DFT results

| Crystal | Symmetry | Case | Theory | Mean distance to the nearest neighbour [Å] | Distance between the film's outermost nuclei [Å] | Shortest distance between two atoms [Å] |
|---|---|---|---|---|---|---|
| rock-salt tin monoarsenide | - | (110)-oriented surface, 16.2 Å film | DFT-r2SCAN | 2.767 | 14.53 | 2.730 |
| SnGe8C | #160 | (11-20)-oriented surface, 7.9 Å film | DFT-r2SCAN | 2.326 | 7.530 | 1.887 |